DFT results

r²SCAN gives SmFe2Co2B (space group No. 35) a formation energy from the elements of -0.19 eV atom⁻¹.